Simulation summary

At the PET-MAD-S 1.6 (machine-learned potential) level, barium zinc germanide (Ba₃Zn₂Ge₂) (Immm, #71) shows a heat of formation of -0.56 eV/atom. According to HSE06, chromium molybdenum manganese silicide (CrMo₂Mn₆Si₃) (C2/m, #12) has a heat of formation of 0.63 eV/atom. According to HSE06, BaCu2Ge (P63/mmc) has a heat of formation of -0.30 eV/atom. According to HSE06, Al₃As₂B₃N₄ (P3m1, #156) has a heat of formation of -0.48 eV/atom. According to r²SCAN+rVV10, GeMg₃O₈Sn₄ (Pm, #6) has a heat of formation of -1.78 eV/atom. According to LAK, the Mg-Hg-Au compound Mg₃HgAu₂ (P4/mmm, #123) (remark: doubtful: it includes the strain energy of another functional's geometry) has a heat of formation of -0.31 eV/atom. According to TPSS, scandium zirconium tantalum oxide (ScZrTaO₆) (P3̄1c, #163) has a heat of formation of -3.20 eV/atom. According to PBEsol, Co8Al (I4/mmm) (spins ferromagnetic) has a heat of formation of -0.10 eV/atom. At the PBEsol level, yttrium platinum telluride (Y₄PtTe₃) (Cmmm, #65) shows a heat of formation of -1.33 eV/atom. At the HSE06 level, the Nb-Al compound Nb₂Al (I4/mmm, #139) shows a heat of formation of -0.22 eV/atom. According to r²SCAN+rVV10, BiGe₂Se₃ (C2/m, #12) has a heat of formation of -0.13 eV/atom. Experiment gives Ta2Si (I4/mcm) a formation enthalpy of -126.4 kJ/mol (tetragonal). At the RPA@r²SCAN level, Ta2Si (I4/mcm) shows a heat of formation of -0.56 eV/atom.